DFT results

The reaction AlMe3 → AlMe2* + Me* (dissociative adsorption) on bare Cu(100) (1.01 nm² cell) was studied in r2SCAN+rVV10 (remark: the saddle may be that of another motion), where its Al-C distance at the transition state (a bond that the reaction breaks) equals 3.29 Å and its lower bound on the transition state's imaginary frequency equals 79 cm-1.